Computed values

We ran vdW-DF2 on O adatom on a bare Rh(111) slab (coverage 1.01 per nm²) and found that its shortest O-Rh bond length between adsorbate and surface is 2.02 angstrom.